Simulation summary

TiIr3B (Pm-3m) by r2SCAN -> width of the hyperbolic range of photon energy 0.00 eV, chroma C* 6, lightness L* 79, redness a* 0.00, yellowness b* -6, least plasma energy over polarisations 2.99 eV
BaMo2N4 (I-4) by r2SCAN -> width of the hyperbolic range of photon energy 0.00 eV, chroma C* 17, lightness L* 47, redness a* 14, yellowness b* -10, least plasma energy over polarisations 2.85 eV
Na6Pd2As (P-62m) by r2SCAN -> width of the hyperbolic range of photon energy 0.39 eV, chroma C* 14, lightness L* 80, redness a* 2, yellowness b* 14, least plasma energy over polarisations 2.44 eV
Zr6RhTe2 (P-62m) by r2SCAN -> width of the hyperbolic range of photon energy 0.06 eV, chroma C* 4, lightness L* 79, redness a* 0.00, yellowness b* 4, least plasma energy over polarisations 1.82 eV
LiMgCdIn (F-43m) by r2SCAN -> width of the hyperbolic range of photon energy 0.00 eV, chroma C* 2, lightness L* 92, redness a* -2, yellowness b* 0.00, least plasma energy over polarisations 5.69 eV
Heusler YPd2Pb (Fm-3m) by r2SCAN -> width of the hyperbolic range of photon energy 0.00 eV, chroma C* 28, lightness L* 77, redness a* 9, yellowness b* 26, least plasma energy over polarisations 5.07 eV
Na11Hg2Cd2 (Cmm2) by r2SCAN -> width of the hyperbolic range of photon energy 0.00 eV, chroma C* 5, lightness L* 91, redness a* 0.00, yellowness b* 5, least plasma energy over polarisations 3.93 eV
ScRh3C (Pm-3m) by r2SCAN -> width of the hyperbolic range of photon energy 0.00 eV, chroma C* 7, lightness L* 80, redness a* -6, yellowness b* 4, share of sunlight that a flat surface absorbs 46 %
Au3Zn (I4/mmm) by r2SCAN -> width of the hyperbolic range of photon energy 0.00 eV, chroma C* 17, lightness L* 85, redness a* 9, yellowness b* 14, least plasma energy over polarisations 5.85 eV
Sc2Ni2Sn (P4/mbm) by r2SCAN+rVV10 -> width of the hyperbolic range of photon energy 0.00 eV, chroma C* 3, lightness L* 78, redness a* 3, yellowness b* 0.00, least plasma energy over polarisations 3.07 eV
CaRh2Si2 (I4/mmm) by r2SCAN+rVV10 -> width of the hyperbolic range of photon energy 0.00 eV, chroma C* 9, lightness L* 76, redness a* 0.00, yellowness b* 9, least plasma energy over polarisations 4.18 eV
Li3Sn (P3m1) by r2SCAN -> width of the hyperbolic range of photon energy 0.00 eV, chroma C* 15, lightness L* 67, redness a* 12, yellowness b* -8, least plasma energy over polarisations 2.19 eV